First-principles data

1. S5Sc4Se (101) surface [No. 12]: r2SCAN meta-GGA specific surface energy 0.55 J m-2
2. Fe8Sc3Ta (111) surface [No. 115]: r2SCAN meta-GGA specific surface energy 2.40 J m-2
3. Hg3Cd8TcTe8Se4 [Cm], (010) surface: r2SCAN+rVV10 specific surface energy 0.34 J m-2
4. Ba2O6TaTl (210) surface [No. 225]: r2SCAN meta-GGA specific surface energy 1.13 J m-2
5. HgInK3S3Te (010) surface [No. 14]: r2SCAN meta-GGA specific surface energy 0.25 J m-2
6. Sr5Pt9P7 [P-6], (21-31) surface: r2SCAN+rVV10 specific surface energy 1.01 J m-2
7. CoSi2Y (10-13) surface [No. 194], spin-unpolarized: r2SCAN meta-GGA specific surface energy 1.75 J m-2
8. N5Ti4 (110) surface [No. 2]: r2SCAN meta-GGA specific surface energy 1.23 J m-2
9. As3C13Cs2 (0001) surface [No. 147]: r2SCAN+rVV10 specific surface energy 0.10 J m-2
10. Al2CaPt2 (112) surface [No. 139]: r2SCAN meta-GGA specific surface energy 1.30 J m-2
11. Cs2PdTe2 (011) surface [No. 71]: r2SCAN+rVV10 specific surface energy 0.30 J m-2
12. CuCoAl2O6 [R3], (0001) surface: r2SCAN+U specific surface energy 1.80 J m-2
13. PbTaSbO6 [P312], (0001) surface: r2SCAN meta-GGA (remark: may be polar) specific surface energy 1.29 J m-2
14. Pt3Te [I4/mmm], (001) surface: r2SCAN+D4 specific surface energy 0.28 J m-2
15. GaSb3SnZn (015) surface [No. 44]: r2SCAN+rVV10 specific surface energy 0.64 J m-2
16. Al2O7Si2 (110) surface [No. 12]: r2SCAN meta-GGA specific surface energy 0.75 J m-2